DFT results

Task: estimate the DD-r2SCAN result for a Te atom occupying an O lattice site (Te_{O}) in m-HfO2 (on the O site with 4 Hf neighbours at a mean 2.20 Å, net spin 1 μB at charge +5 and 0 μB at charge +4, in a metastable form at charge +4) (remark: it has rearranged away from the named sites; one charge is never the lowest (negative U); an unsure charge correction; such values missed their lab check).
Answer: emission width at 0 K (electron capture at charge +5) 0.47 eV